Simulation summary

- orthorhombic Pd2CdIn5 [Amm2, no. 38], at 3 GPa: WC density of states within about 0.2 eV of the Fermi energy 0.316 states/eV per atom
- rhombohedral PbHgSSe [R-3m, no. 166]: r2SCAN density of states within about 0.2 eV of the Fermi energy 0.096 states/eV per atom
- 1T-titanium ditelluride, (11-20) biaxial strain, ε = -3%: mBEEF density of states within about 0.2 eV of the Fermi energy 0.414 states/eV per atom, average electron speed at the Fermi level 4.419 10⁵ m/s
- Hf2Ni4ZnGa [P-3m1], +1.6% uniaxial strain along [1-100]: WC density of states within about 0.2 eV of the Fermi energy 0.639 states/eV per atom